Calculations on the SiCl$_3$N(C(CH$_3$)(NCH(CH$_3$)$_2$))(CH(CH$_3$)$_2$) surface species on (111)-oriented, Ni/Si-terminated NiSi with detailed balance with unit sticking on rev-vdW-DF2 (remark: this method missed its lab check on binding energies; a lower, chelated state may have been missed) yield a desorption rate constant at 200 °C, log10(k/s⁻¹) of 9.2, a desorption rate constant at 300 °C, log10(k/s⁻¹) of 11.1 and a desorption rate constant at 400 °C, log10(k/s⁻¹) of 12.4.

With detailed balance with unit sticking on rev-vdW-DF2, we obtain for CH2NH adsorbed on Si-terminated tetragonal WSi2(112) (remark: this method missed its lab check on binding energies) a desorption rate constant at 200 °C, log10(k/s⁻¹) of -1.2, a desorption rate constant at 300 °C, log10(k/s⁻¹) of 2.0 and a desorption rate constant at 400 °C, log10(k/s⁻¹) of 4.3.

With detailed balance with unit sticking on RPBE//rev-vdW-DF2, we obtain for RuOF_ads on ruthenium (0001) (remark: the same calculation in rev-vdW-DF2 missed its lab check on binding energies) a desorption rate constant at 200 °C, log10(k/s⁻¹) of -23.5, a desorption rate constant at 300 °C, log10(k/s⁻¹) of -16.4 and a desorption rate constant at 400 °C, log10(k/s⁻¹) of -11.4.

With detailed balance with unit sticking on r²SCAN+rVV10//rev-vdW-DF2, we obtain for atomic I adsorbate on the RuAl(100) surface with Al termination (remark: the same calculation in rev-vdW-DF2 missed its lab check on binding energies) a desorption rate constant at 200 °C, log10(k/s⁻¹) of -18.7, a desorption rate constant at 300 °C, log10(k/s⁻¹) of -13.0 and a desorption rate constant at 400 °C, log10(k/s⁻¹) of -9.1.

Calculations on Al(CH$_2$CHCH$_2$)Cl$_2$ adsorbed on the Al/Ir termination of IrAl(110) with detailed balance with unit sticking on optB88-vdW//rev-vdW-DF2 (remark: the same calculation in rev-vdW-DF2 missed its lab check on binding energies) yield a desorption rate constant at 200 °C, log10(k/s⁻¹) of -9.4, a desorption rate constant at 300 °C, log10(k/s⁻¹) of -4.4 and a desorption rate constant at 400 °C, log10(k/s⁻¹) of -0.9.

With detailed balance with unit sticking on optB88-vdW//rev-vdW-DF2, we obtain for SiH3N(C(CH3)(NCH3))(CH3) adsorbed on Si-terminated NiSi2(111) (remark: the same calculation in rev-vdW-DF2 missed its lab check on binding energies) a desorption rate constant at 200 °C, log10(k/s⁻¹) of 7.3, a desorption rate constant at 300 °C, log10(k/s⁻¹) of 9.3 and a desorption rate constant at 400 °C, log10(k/s⁻¹) of 10.7.

Calculations on F adatom on Co/Si-terminated CoSi(100) with detailed balance with unit sticking on r²SCAN+rVV10//rev-vdW-DF2 (remark: the same calculation in rev-vdW-DF2 missed its lab check on binding energies; the slab's lower magnetic state isn't used) yield a desorption rate constant at 200 °C, log10(k/s⁻¹) of -37.6, a desorption rate constant at 300 °C, log10(k/s⁻¹) of -28.5 and a desorption rate constant at 400 °C, log10(k/s⁻¹) of -22.1.

Calculations on CH3CCH adsorbed on Co(0001) with detailed balance with unit sticking on RPBE//rev-vdW-DF2 (remark: the same calculation in rev-vdW-DF2 missed its lab check on binding energies) yield a desorption rate constant at 200 °C, log10(k/s⁻¹) of -0.9, a desorption rate constant at 300 °C, log10(k/s⁻¹) of 2.3 and a desorption rate constant at 400 °C, log10(k/s⁻¹) of 4.5.